DFT results

Calculations on cubic Laves phase TiCo2 with r2SCAN meta-GGA yield a wavelength (dip in reflectance) of 550 nm and a reflectance (dip in reflectance) of 52 %.
With r2SCAN meta-GGA, we obtain for Han purple (BaCuSi2O6) (No. 139) a bulk modulus of 86 GPa.
Calculations on Tl2TeOF4 (No. 63) with r2SCAN+rVV10 yield a mean electron mass of 0.57 m_e.
Calculations on Cs3NaTe2 (No. 72) with r2SCAN+rVV10 yield a mean Bader charge (Cs) of 0.73 e, a mean Bader charge (Na) of 0.82 e and a mean Bader charge (Te) of -1.50 e.
With r2SCAN meta-GGA, we obtain for NiRuSe4 (P21/c) an elastic constant (C11) of 229 GPa, an elastic constant (C12) of 36.0 GPa, an elastic constant (C13) of 37.5 GPa, an elastic constant (C22) of 243 GPa, an elastic constant (C23) of 50.2 GPa and an elastic constant (C33) of 236 GPa.
Calculations on CuMn10N8 (No. 12) with r2SCAN meta-GGA yield a largest spin moment within a sphere of 3.46 μB.
With r2SCAN+rVV10 shifted to the HSE06 gap, we obtain for Cu(SCN)2 (P-1) a theoretical onset above band gap of 0.02 eV, an onset of direct absorption at 10 per μm of 2.34 eV, a direct absorption at 589 nm of 0.00 per μm and an efficiency of an ideal solar cell 0.5 μm thick by direct absorption of 16.5 %.
Calculations on LaAuGa2 (No. 63) with r2SCAN meta-GGA yield a reflectance (450 nm) of 58 %, a reflectance (550 nm) of 59 %, a reflectance (633 nm) of 60 % and a reflectance (650 nm) of 60 %.
With r2SCAN+rVV10, we obtain for Ba2GaSnS5 (Cmc21) an electrons per atom (filled shells, Ba 5p) of 6.0, a band centre from the Fermi level (filled shells, Ba 5p) of -13.07 eV, an electrons per atom (filled shells, Ga 4s) of 1.0, a band centre from the Fermi level (filled shells, Ga 4s) of -8.37 eV, an electrons per atom (filled shells, Ga 4p) of 1.7 and an electrons per atom (filled shells, Sn 5s) of 1.5.
With r2SCAN meta-GGA, we obtain for Sr2RhIr3Si4 (No. 115) a colour CIELAB (L*) of 77, a colour CIELAB (a*) of 4, a colour CIELAB (b*) of 5 and a colour CIELAB (C*) of 6.
Calculations on RbAuThTe3 (No. 63) with r2SCAN+rVV10 yield a quadrupole coupling size (Th) of 663 MHz and a highest NQR line (Th) of 194 MHz.
With r2SCAN meta-GGA, we obtain for MoFe (R-3m) a mean Bader charge (Mo) of 0.22 e and a mean Bader charge (Fe) of -0.22 e.
Calculations on Ti8Ge2Sb (No. 12) with r2SCAN meta-GGA yield a states at the Fermi level per eV per atom of its element (Ti 3d) of 0.94, a states at the Fermi level per eV per atom of its element (Ge 4s) of 0.014, a states at the Fermi level per eV per atom of its element (Ge 4p) of 0.11, a states at the Fermi level per eV per atom of its element (Sb 5s) of 0.006 and a states at the Fermi level per eV per atom of its element (Sb 5p) of 0.062.
With r2SCAN meta-GGA, we obtain for Mn2Pd3Al (No. 10) a field gradient Vzz (Mn) of -1.61 ×10²¹ V/m², a field gradient's asymmetry (Mn) of 0.78, a quadrupole coupling size (Mn) of 12.8 MHz, a highest NQR line (Mn) of 3.52 MHz, a field gradient Vzz (Al) of -0.95 ×10²¹ V/m² and a field gradient's asymmetry (Al) of 0.11.
Calculations on InZrTe (No. 139) with r2SCAN meta-GGA yield an elastic constant (C11) of 140 GPa, an elastic constant (C12) of 76.2 GPa, an elastic constant (C13) of 48.0 GPa, an elastic constant (C33) of 146 GPa, an elastic constant (C44) of 45.2 GPa and an elastic constant (C66) of 79.3 GPa.
With r2SCAN meta-GGA, we obtain for Pa2PN5 (No. 15) an energy of formation of -1.50 eV/atom.